Calculations on the (10-14) surface of magnesite (MgCO3) (R-3c) with r2SCAN+rVV10 yield a valence band maximum below the vacuum level of 7.11 eV.